DFT results

Ge2Nb4GaSiSb4 (space group I-42m) / PET-OMat-S (machine-learned potential) / bulk modulus B<sub>0</sub>: 118 GPa
MgGa<sub>2</sub>Te<sub>3</sub>Se (space group P1, triclinic) / DFT-PBEsol / bulk modulus B<sub>0</sub>: 30 GPa
ZnInGa3 (space group Cm) / DFT-r2SCAN / bulk modulus B<sub>0</sub>: 57 GPa
Sr<sub>2</sub>ScO<sub>3</sub>H (space group I4mm, tetragonal) / MACE-MPA-0 (machine-learned potential) / bulk modulus B<sub>0</sub>: 100 GPa